Simulation summary

Within HSE06, Ba$_2$HgWO$_6$ in I4/m is found to have a computed energy gap of 3.41 eV. Within r2SCAN, NaRhIn$_2$ in Cmcm is found to have a computed energy gap of 0.00 eV.